* a-InGaZnO4 (cooling rate 270 K/ps), O atom (bonded to 1 In, 1 Ga and 2 Zn; 3.77 Å from the defect) at an O vacancy holding one H (charge -1; as H on metal; the missing O was bonded to 2 In and 2 Ga; nearest metals Ga at 1.8 Å, Ga at 2.3 Å, In at 2.5 Å, Zn at 3.4 Å and In at 3.5 Å): LAK on r²SCAN geometries (remark: such values missed their lab check; a learned potential made the glass; the structure isn't a minimum in HSE06; it may ionize in a larger cell; metals trap two of the electrons, and in HSE06 such forms are almost never as stable as charge +1; includes a lasting rearrangement of the glass; the sign means little, as η is near 1) C_Q(¹⁷O) 2.07 MHz